Computed values

When CuPdF4 (C2/m) is calculated with r2SCAN meta-GGA, the theoretical density is 5.33 g/cm³, the decomposition energy (negative if stable) is 8 meV per atom and the crystal binding energy relative to isolated atoms is 3.53 eV per atom.
When rhombohedral TlOCl (R-3m) is calculated with r2SCAN meta-GGA, the theoretical density is 7.23 g/cm³, the decomposition energy (negative if stable) is 18 meV per atom and the crystal binding energy relative to isolated atoms is 2.89 eV per atom.
When rhombohedral CoAgS2 (R3m) is calculated with r2SCAN+rVV10, the theoretical density is 5.93 g/cm³, the decomposition energy (negative if stable) is 36 meV per atom and the crystal binding energy relative to isolated atoms is 3.95 eV per atom.
When monoclinic NaOH·2H2O (Cm) is calculated with r2SCAN+rVV10, the theoretical density is 1.56 g/cm³, the decomposition energy (negative if stable) is 21 meV per atom and the crystal binding energy relative to isolated atoms is 3.58 eV per atom.
When tetragonal Ni2UB2C (I4/mmm) is calculated with r2SCAN meta-GGA, the theoretical density is 10.01 g/cm³, the decomposition energy (negative if stable) is -19 meV per atom, the crystal binding energy relative to isolated atoms is 6.23 eV per atom and the density of states at the Fermi level is 0.79 per eV per atom.
We ran r2SCAN+rVV10 on orthorhombic AlMnY (Imma) and found that its theoretical density is 4.74 g/cm³, its decomposition energy (negative if stable) is -17 meV per atom, its crystal binding energy relative to isolated atoms is 4.23 eV per atom and its density of states at the Fermi level is 0.79 per eV per atom.
When trigonal Mo2WO6 (P-31m) is calculated with r2SCAN meta-GGA, the theoretical density is 8.05 g/cm³, the decomposition energy (negative if stable) is 11 meV per atom and the crystal binding energy relative to isolated atoms is 6.13 eV per atom.
We ran r2SCAN+rVV10 on orthorhombic SnCu2SrSe4 (Ama2) and found that its theoretical density is 5.48 g/cm³ and its crystal binding energy relative to isolated atoms is 3.89 eV per atom.
We ran r2SCAN+rVV10 on triclinic NbHfLuO6 (P-1) and found that its theoretical density is 8.39 g/cm³, its decomposition energy (negative if stable) is 77 meV per atom and its crystal binding energy relative to isolated atoms is 7.44 eV per atom.
When tetragonal ThFe2O4 (I41/amd) is calculated with r2SCAN+U, the theoretical density is 7.21 g/cm³ and the decomposition energy (negative if stable) is 186 meV per atom.
We ran DFT (PBE) on BaFeF4 (Cmc21) and found that its theoretical density is 4.71 g/cm³, its decomposition energy (negative if stable) is 44 meV per atom and its crystal binding energy relative to isolated atoms is 4.80 eV per atom. Measurements on it find a density of 4.74 g/cm³.
We ran DFT (PBE) on cubic NpAs (Pm-3m) and found that its theoretical density is 12.04 g/cm³, its decomposition energy (negative if stable) is 150 meV per atom, its crystal binding energy relative to isolated atoms is 4.62 eV per atom and its density of states at the Fermi level is 2.19 per eV per atom.